DFT results

Crystal & System & Method & Remark & Infrared intensity (per cell, summed over both in-plane directions) [km/mol] \\
\hline
a-SiO$_2$ surface at a coverage of 4.1 OH/nm² & band of the Si-O stretch of O bonded to Hf and Si (mixed with the bend of OH bonded to Hf and Si; the higher in wavenumber of 2 such; one mode per cell) at the reacting site after the step O-H* + O-Hf(OH)3* → (O)2Hf(OH)2* + H2O (earlier: HfCl4 binds at O-H and loses Cl as HCl, then H2O replaces the grafted group's Cl with OH, releasing HCl (three times)), simulation cell of 1.5 nm² & DFT-PBEsol & not checked against measurements; one small patch, and a learned potential made the glass; the product may have lower forms; rough, from few k-points & 33 \\